Calculated properties

Crystal & Case & Theory & Remark & Result \\
\hline
SiGe cluster model Si(GeH3)F2-H undergoing Si-H oxidation by H2O2 in water & 3 further explicit waters, etchant at 1 mol/L, multistep oxidation & PBE0-D3(BJ)/SMD//B3LYP-D4 & this method missed its lab check & relative Gibbs energy of the pre-reactive complex (25 °C, separated reactants as zero) 28.6 kJ/mol; Gibbs free energy of the first transition state (Si-O bond formation and H transfer) relative to the separated reactants at 25 °C 34.9 kJ/mol; Gibbs free energy change for forming the intermediate adduct from the separated reactants at 25 °C 31.7 kJ/mol; Gibbs free energy of TS2 (H–O formation, Si–H and O–O cleavage, H transfer) relative to the separated reactants at 25 °C 70.9 kJ/mol; G_rel of the product complex (25 °C, reference: infinitely separated reactants) -437.5 kJ/mol \\
aqueous cleavage of the Sn-O bond of Sn(OH)3-OIn(OH)2(H2O) (a cluster model of an oxide of In, Ga, Zn or Sn, such as IGZO or ITO) by HF with H3O⁺ & 3 further explicit waters, etchant at 1 mol/L, its parts already together, a path on which the metal first binds the new group & ωB97M-V/SMD//B3LYP-D4 & this method missed its lab check; includes the metal's uptake of water; the metal may hold too few waters; forms with a further bridge, which can be much lower, were left out & relative Gibbs energy of the pre-reactive complex (25 °C, separated reactants as zero) -148.1 kJ/mol; Gibbs free energy of the first transition state (Sn-F bond formation) relative to the separated reactants at 25 °C -127.9 kJ/mol; intermediate free energy referenced to the free reactants (bond not yet broken, entering group other than water bonded to the metal, 25 °C) -186.0 kJ/mol; Gibbs free energy of TS2 (Sn–O bond cleavage) relative to the separated reactants at 25 °C -131.9 kJ/mol; G_rel of the product complex (25 °C, reference: infinitely separated reactants) -141.0 kJ/mol \\
aqueous cleavage of the Ga-O bond of Ga(OH)2(H2O)-OSn(OH)3 (a cluster model of an oxide of In, Ga, Zn or Sn, such as IGZO or ITO) by oxalic acid & 3 further explicit waters, etchant at 1 mol/L, a path on which the metal first binds the new group & ωB97M-V/C-PCM//B3LYP-D4 & this method missed its lab check; includes the metal's uptake of water; the metal may hold too few waters; forms with a further bridge, which can be much lower, were left out & relative Gibbs energy of the pre-reactive complex (25 °C, separated reactants as zero) -64.7 kJ/mol; Gibbs free energy of the first transition state (Ga-O bond formation) relative to the separated reactants at 25 °C -64.2 kJ/mol; relative free energy ΔG of IM1 at 25 °C (bond still intact, new ligand other than water at the metal centre, separated reactants taken as zero) -78.6 kJ/mol; Gibbs free energy of TS2 (Ga–O bond formation) relative to the separated reactants at 25 °C -65.3 kJ/mol; ΔG(IM2) relative to isolated reactants (bond unbroken, new metal-bound group other than H₂O, T = 25 °C) -134.8 kJ/mol; ΔG(TS3, Ga–O cleavage) vs. separated reactants at 25 °C -72.6 kJ/mol \\
attack of aqueous HCl that severs the Zn–O bond of Zn(OH)(H2O)2–OSn(OH)3 (a molecular model of indium, gallium, zinc or tin oxides such as IGZO or ITO) & 3 further explicit waters, etchant at 1 mol/L, its parts already together, a path on which the metal first binds the new group & LC-ωPBE-D3(BJ)/SMD//B3LYP-D4 & this method missed its lab check; includes the metal's uptake of water; the metal may hold too few waters; forms with a further bridge, which can be much lower, were left out & relative Gibbs energy of the pre-reactive complex (25 °C, separated reactants as zero) -119.5 kJ/mol; Gibbs free energy of the first transition state (Zn-Cl bond formation) relative to the separated reactants at 25 °C -111.3 kJ/mol; intermediate free energy referenced to the free reactants (bond not yet broken, entering group other than water bonded to the metal, 25 °C) -148.8 kJ/mol; Gibbs free energy of TS2 (Zn–O bond cleavage) relative to the separated reactants at 25 °C -124.1 kJ/mol; G_rel of the product complex (25 °C, reference: infinitely separated reactants) -143.3 kJ/mol \\
oxidation of the Ge–Ge bond in the germanium cluster model Ge(GeH3)3–GeH3 by HO2⁻ in aqueous solution & 3 further explicit waters, etchant at 1 mol/L, multistep oxidation & ωB97M-V/C-PCM//B3LYP-D4 & this method missed its lab check & relative Gibbs energy of the pre-reactive complex (25 °C, separated reactants as zero) 29.7 kJ/mol; Gibbs free energy of the intermediate (bond cleaved, nothing in its place) relative to the separated reactants at 25 °C 50.2 kJ/mol; Gibbs energy of the second transition state relative to the separated reactants (Ge-O forms and O-O breaks, 25 °C) 101.7 kJ/mol; G_rel of the product complex (25 °C, reference: infinitely separated reactants) -310.0 kJ/mol \\
the aqueous cleavage of the Zr-O bond of Zr(OH)3-OZr(OH)3 (a cluster model of ZrO2) by water (helped by NH3) & 3 further explicit waters, etchant at 1 mol/L, hydrolysis & ωB97M-V/C-PCM//B3LYP-D4 & this method missed its lab check; includes the metal's uptake of water; the metal may hold too few waters; forms with a further bridge, which can be much lower, were left out & relative Gibbs energy of the pre-reactive complex (25 °C, separated reactants as zero) -107.0 kJ/mol; G_rel of the product complex (25 °C, reference: infinitely separated reactants) -29.8 kJ/mol \\
the aqueous cleavage of the Si-Si bond of Si(SiH3)2(OH)-SiH3 (a cluster model of silicon) by HF & 6 further explicit waters, etchant at 1 mol/L, associative path & ωB97M-V/SMD//B3LYP-D4 & this method missed its lab check & relative Gibbs energy of the pre-reactive complex (25 °C, separated reactants as zero) 23.8 kJ/mol; Gibbs free energy of the first transition state (Si-F bond formation) relative to the separated reactants at 25 °C 58.9 kJ/mol; ΔG of the first intermediate (adduct) vs. separated reactants at 25 °C 51.5 kJ/mol; G(TS2) − G(separated reactants) for the Si–Si bond-breaking step at 25 °C 93.4 kJ/mol; relative free energy of the bond-cleaved second intermediate bearing a new group on its center (25 °C, sum of isolated reactants set to zero) 82.3 kJ/mol; G_rel of the product complex (25 °C, reference: infinitely separated reactants) -81.7 kJ/mol \\
water-induced Ge–H bond rupture in Ge(SiH3)3–H, a cluster model for SiGe, in aqueous solution & 3 further explicit waters, in pure water, direct path with no adduct & ωB97M-V/C-PCM//B3LYP-D4 & this method missed its lab check & relative Gibbs energy of the pre-reactive complex (25 °C, separated reactants as zero) 26.7 kJ/mol; ΔGTS relative to the free reactants at 25 °C (Ge–O formed, Ge–H broken, H transferred) 219.5 kJ/mol; G_rel of the product complex (25 °C, reference: infinitely separated reactants) 38.5 kJ/mol \\
Si–Br bond cleavage in SiH3-Br by HF in aqueous solution & 3 further explicit waters, etchant at 1 mol/L, associative path & ωB97M-V/C-PCM//B3LYP-D4 & this method missed its lab check & relative Gibbs energy of the pre-reactive complex (25 °C, separated reactants as zero) 26.7 kJ/mol; ΔG‡(TS1) relative to separated reactants (Si–F formation + 2 H transfers, 25 °C) 29.7 kJ/mol; Gibbs free energy change for forming the intermediate adduct from the separated reactants at 25 °C -5.1 kJ/mol; G_rel of the product complex (25 °C, reference: infinitely separated reactants) -23.8 kJ/mol \\
aqueous cleavage of the Si-O bond of Si(OSi(OH)3)2F-OSi(OH)3 (a cluster model of SiO2) by water (helped by H3PO4) & 3 further explicit waters, etchant at 1 mol/L, associative path & LC-ωPBE-D3(BJ)/SMD//B3LYP-D4 & this method missed its lab check & relative Gibbs energy of the pre-reactive complex (25 °C, separated reactants as zero) 6.5 kJ/mol; ΔG of the first intermediate (adduct) vs. separated reactants at 25 °C 51.1 kJ/mol; Gibbs free energy change from the separated reactants to the second intermediate, an adduct, at 25 °C 64.5 kJ/mol; G_rel of the 3rd intermediate (adduct, T = 25 °C, zero at isolated reactants) 58.3 kJ/mol; G_rel of the 4th TS (Si–O bond-breaking step, 25 °C, separated reactants as reference) 59.6 kJ/mol; G_rel of the product complex (25 °C, reference: infinitely separated reactants) 39.3 kJ/mol \\
aqueous cleavage of the Ge-O bond of Ge(OH)3-OSiH3 (a cluster model of SiGe's oxide) by two HF & 3 further explicit waters, etchant at 1 mol/L, its parts already together, associative path & r2SCAN-D4/SMD//B3LYP-D4 & this method missed its lab check & relative Gibbs energy of the pre-reactive complex (25 °C, separated reactants as zero) 21.3 kJ/mol; Gibbs free energy of the first transition state (Ge-F bond formation and H transfer) relative to the separated reactants at 25 °C 28.7 kJ/mol; ΔG of the first intermediate (adduct) vs. separated reactants at 25 °C 7.8 kJ/mol; ΔG(separated reactants → TS2) at 25 °C with 2 H transfers in TS2 9.1 kJ/mol; Gibbs free energy change from the separated reactants to the second intermediate, an adduct, at 25 °C -2.2 kJ/mol; Gibbs free energy change from the separate reactants to transition state 3 (forming the Ge–F bond and transferring H) at 25 °C 32.9 kJ/mol \\
Si–H cleavage reaction of Si(OH)F2-H with HF2⁻ in water & 3 further explicit waters, etchant at 1 mol/L, associative path & PBE0-D3(BJ)/SMD//B3LYP-D4 & this method missed its lab check & relative Gibbs energy of the pre-reactive complex (25 °C, separated reactants as zero) 10.3 kJ/mol; ΔG of the first intermediate (adduct) vs. separated reactants at 25 °C -5.5 kJ/mol; ΔG‡ of TS2 (Si–F bond making with H transfer, 25 °C) measured from the separated reactants 35.5 kJ/mol; Gibbs free energy change from the separated reactants to the second intermediate, an adduct, at 25 °C 32.9 kJ/mol; Gibbs energy of the third transition state relative to the separated reactants (Si-H breaks and H transfer, 25 °C) 40.3 kJ/mol; G_rel of the product complex (25 °C, reference: infinitely separated reactants) -95.9 kJ/mol \\
Si-O bond breaking by F⁻(aq) in SiO2 modeled as a Si(OH)2F-OSi(OH)3 cluster & 3 further explicit waters, etchant at 1 mol/L, associative path & ωB97M-V/C-PCM//B3LYP-D4 & this method missed its lab check & relative Gibbs energy of the pre-reactive complex (25 °C, separated reactants as zero) -16.6 kJ/mol; Gibbs free energy of the first transition state (Si-F bond formation) relative to the separated reactants at 25 °C 6.2 kJ/mol; Gibbs free energy change for forming the intermediate adduct from the separated reactants at 25 °C -16.9 kJ/mol; Gibbs free energy of TS2 (Si–O bond cleavage) relative to the separated reactants at 25 °C 43.7 kJ/mol; G_rel of the product complex (25 °C, reference: infinitely separated reactants) -6.1 kJ/mol \\
aqueous cleavage of the Si-Si bond of SiH(OSiH3)(SiH3)-SiH3 (a cluster model of silicon's native oxide) by water & 3 further explicit waters, in pure water, associative path & DLPNO-CCSD(T)/CBS//B3LYP-D4 plus ωB97M-V/SMD solvation & this method missed its lab check & relative Gibbs energy of the pre-reactive complex (25 °C, separated reactants as zero) 26.5 kJ/mol; Gibbs free energy of the first transition state (Si-O bond formation) relative to the separated reactants at 25 °C 96.8 kJ/mol; ΔG of the first intermediate (adduct) vs. separated reactants at 25 °C 92.4 kJ/mol; Gibbs free energy change from the separated reactants to the second intermediate, an adduct, at 25 °C 108.8 kJ/mol; Gibbs energy of the third transition state relative to the separated reactants (Si-Si breaks and 2 H transfers, 25 °C) 122.4 kJ/mol; G_rel of the product complex (25 °C, reference: infinitely separated reactants) -72.8 kJ/mol \\
the aqueous oxidation of the Si-H bond of Si(OH)3-H by H2O2 & 3 further explicit waters, etchant at 1 mol/L, multistep oxidation & LC-ωPBE-D3(BJ)/SMD//B3LYP-D4 & this method missed its lab check & relative Gibbs energy of the pre-reactive complex (25 °C, separated reactants as zero) 21.2 kJ/mol; Gibbs free energy of the first transition state (Si-O bond formation and H transfer) relative to the separated reactants at 25 °C 78.8 kJ/mol; Gibbs free energy change for forming the intermediate adduct from the separated reactants at 25 °C 75.5 kJ/mol; Gibbs free energy of TS2 (H–O formation, Si–H and O–O cleavage, H transfer) relative to the separated reactants at 25 °C 145.6 kJ/mol; G_rel of the product complex (25 °C, reference: infinitely separated reactants) -434.2 kJ/mol \\
aqueous-phase hydrolysis of the Si-C linkage by H3O⁺ in the Si(OH)3-CH3 cluster representing a low-κ organosilicate dielectric & 3 further explicit waters, etchant at 1 mol/L, dissociative path & PBE0-D3(BJ)/SMD//B3LYP-D4 & this method missed its lab check; probably too high, as the hydronium must stay beside the bond & relative Gibbs energy of the pre-reactive complex (25 °C, separated reactants as zero) 19.1 kJ/mol; Gibbs energy of the first transition state relative to the separated reactants (Si-C breaks and H transfer, 25 °C) 168.1 kJ/mol; Gibbs free energy of the intermediate (bond cleaved, nothing in its place) relative to the separated reactants at 25 °C 130.0 kJ/mol; G_rel of the product complex (25 °C, reference: infinitely separated reactants) -42.6 kJ/mol \\
the aqueous cleavage of the Si-Cl bond of SiH(SiH3)2-Cl (a cluster model of silicon after a halogen's etch) by acid hydrolysis with H3O⁺ & 3 further explicit waters, etchant at 1 mol/L, direct path with no adduct & LC-ωPBE-D3(BJ)/SMD//B3LYP-D4 & this method missed its lab check; probably too high, as the hydronium must stay beside the bond & relative Gibbs energy of the pre-reactive complex (25 °C, separated reactants as zero) 34.4 kJ/mol; activation free energy with respect to the isolated reactants at 25 °C (Si–O formation with Si–Cl scission) 109.1 kJ/mol; G_rel of the product complex (25 °C, reference: infinitely separated reactants) 62.4 kJ/mol \\
aqueous cleavage of the Si-Si bond of Si(OH)-Si at a corner of a ten-atom cage cut from silicon and capped with H, as on a (111) face (a cluster model of silicon) by water & 3 further explicit waters, in pure water, associative path & r2SCAN-D4/SMD//B3LYP-D4 & this method missed its lab check & relative Gibbs energy of the pre-reactive complex (25 °C, separated reactants as zero) 11.1 kJ/mol; ΔG of the first intermediate (adduct) vs. separated reactants at 25 °C 81.8 kJ/mol; relative free energy of the bond-cleaved second intermediate bearing a new group on its center (25 °C, sum of isolated reactants set to zero) 92.6 kJ/mol; G_rel of the product complex (25 °C, reference: infinitely separated reactants) -55.0 kJ/mol \\
oxidation of the Si–Si bond in the silicon cluster model Si(OH)3–SiH3 by aqueous peracetic acid & 3 further explicit waters, etchant at 1 mol/L, multistep oxidation & LC-ωPBE-D3(BJ)/SMD//B3LYP-D4 & this method missed its lab check & relative Gibbs energy of the pre-reactive complex (25 °C, separated reactants as zero) 15.6 kJ/mol; Gibbs free energy of the first transition state (Si-O bond formation) relative to the separated reactants at 25 °C 86.6 kJ/mol; Gibbs free energy change for forming the intermediate adduct from the separated reactants at 25 °C 68.6 kJ/mol; ΔG‡ of TS2 measured from the separated reactants at 25 °C (Si–O formation with Si–Si and O–O scission) 92.2 kJ/mol; G_rel of the product complex (25 °C, reference: infinitely separated reactants) -529.5 kJ/mol \\
hydrolysis of the Ga–As bond in the GaAs cluster model Ga(OH)2(H2O)-AsH2 by H2O in aqueous solution & 2 further explicit waters, in pure water, hydrolysis & ωB97M-V/SMD//B3LYP-D4 & this method missed its lab check; includes the metal's uptake of water; the metal may hold too few waters & relative Gibbs energy of the pre-reactive complex (25 °C, separated reactants as zero) 1.3 kJ/mol; ΔG‡ of the first step (H transfer) measured from the separated reactants at 25 °C 80.6 kJ/mol; ΔG of INT relative to isolated reactants at 25 °C (bond uncleaved, no new non-water ligand on the metal) 31.6 kJ/mol; G_rel of the product complex (25 °C, reference: infinitely separated reactants) 10.5 kJ/mol \\
Si–Si scission by aqueous HF/H3O⁺ in Si(SiH3)2(OH)-SiH3 (Si cluster model) & 3 further explicit waters, etchant at 1 mol/L, its parts already together, associative path & ωB97M-V/C-PCM//B3LYP-D4 & this method missed its lab check & relative Gibbs energy of the pre-reactive complex (25 °C, separated reactants as zero) 29.1 kJ/mol; ΔG‡(TS1) relative to separated reactants (Si–F formation + 3 H transfers, 25 °C) 99.7 kJ/mol; Gibbs free energy change for forming the intermediate adduct from the separated reactants at 25 °C 99.8 kJ/mol; Gibbs energy at 25 °C of the second activated complex (Si–Si bond scission and 2 hydrogen transfers) taking the separated reactants as zero 142.6 kJ/mol \\
Si-O bond breaking by HF2⁻(aq) in SiO2 modeled as a Si(OH)2F-OSiH3 cluster & 3 further explicit waters, etchant at 1 mol/L, associative path & PBE0-D3(BJ)/SMD//B3LYP-D4 & this method missed its lab check & relative Gibbs energy of the pre-reactive complex (25 °C, separated reactants as zero) 3.1 kJ/mol; Gibbs free energy of the first transition state (Si-F bond formation) relative to the separated reactants at 25 °C 31.7 kJ/mol; Gibbs free energy change for forming the intermediate adduct from the separated reactants at 25 °C 8.4 kJ/mol; ΔG(TS2, Si–O cleavage + H transfer) vs. separated reactants at 25 °C 43.4 kJ/mol; G_rel of the product complex (25 °C, reference: infinitely separated reactants) 5.1 kJ/mol \\
the aqueous cleavage of the Sn-O bond of Sn(OH)3-OGa(OH)2(H2O) (a cluster model of an oxide of In, Ga, Zn or Sn, such as IGZO or ITO) by HCl & 3 further explicit waters, etchant at 1 mol/L, its parts already together, a path on which the metal first binds the new group & r2SCAN-D4/SMD//B3LYP-D4 & this method missed its lab check; includes the metal's uptake of water; the metal may hold too few waters; forms with a further bridge, which can be much lower, were left out & relative Gibbs energy of the pre-reactive complex (25 °C, separated reactants as zero) -90.3 kJ/mol; Gibbs free energy of the first transition state (Sn-Cl bond formation) relative to the separated reactants at 25 °C -49.7 kJ/mol; relative free energy ΔG of IM1 at 25 °C (bond still intact, new ligand other than water at the metal centre, separated reactants taken as zero) -82.8 kJ/mol; ΔG(separated reactants → TS2) at 25 °C with 2 H transfers in TS2 -81.8 kJ/mol; ΔG(IM2) relative to isolated reactants (bond unbroken, new metal-bound group other than H₂O, T = 25 °C) -109.3 kJ/mol; ΔG(TS3, Sn–O cleavage) vs. separated reactants at 25 °C -62.0 kJ/mol \\
combined attack of HF and H3O⁺ on B(OH)F–OSi(OH)3 with B–O bond rupture in water (molecular model of borosilicate glass) & 3 further explicit waters, etchant at 1 mol/L, its parts already together, associative path & PBE0-D3(BJ)/SMD//B3LYP-D4 & this method missed its lab check & relative Gibbs energy of the pre-reactive complex (25 °C, separated reactants as zero) 21.0 kJ/mol; Gibbs free energy of the first transition state (B-F bond formation and H transfer) relative to the separated reactants at 25 °C 34.4 kJ/mol; ΔG of the first intermediate (adduct) vs. separated reactants at 25 °C 4.2 kJ/mol; Gibbs free energy change from the isolated reactants to the second transition state (hydrogen transfer) at 25 °C 13.0 kJ/mol; Gibbs free energy change from the separated reactants to the second intermediate, an adduct, at 25 °C 9.4 kJ/mol; G_rel of the product complex (25 °C, reference: infinitely separated reactants) -4.0 kJ/mol \\